First-principles data

* KAlSb4 (Pnma): r2SCAN+rVV10 dE_g/dP -7.5 meV/GPa, calculated hydrostatic deformation potential of the gap (dE_g/dlnV) 0.19 eV, calculated change in the smallest direct energy gap per unit volumetric strain 0.19 eV, bulk modulus 24.9 GPa